Crystal, Space group, Functional, Calculated band gap [eV]
BaGeAs, P-6m2, HSE03, 0.0